1. triclinic C₂₄H₂₄CuN₆O₁₄S₂ (P-1, #2): r²SCAN+rVV10 formation energy from the elements -0.45 eV atom⁻¹